Calculated properties

- BaPd2Sb2 (barium palladium antimonide) in P4/nmm, (100) facet, 4.7 Å film: hybrid DFT (HSE06) work function 3.53 eV